Simulation summary

crystal, case, theory, remark, result
gas-phase ion-pair formation e⁻ + Se(NH2)(NEtMe) → Se(NEtMe)⁺ + NH2⁻ + e⁻, -, CCSD(T)//ωB97X-D3(BJ), not checked against measurements, thermochemical threshold at 0 K 8.98 eV
Ti-substituted HfO₂ with the tetragonal P42/nmc structure and an Ti cation fraction of 9.38%, "no applied stress, one SQS realization with cell contents Hf₂₉Ti₃O₆₄", r2SCAN+rVV10, "not checked against measurements; the tetragonal cell is distorted, and is tetragonal only on average", calculated band gap (counting any defect levels) 3.87 eV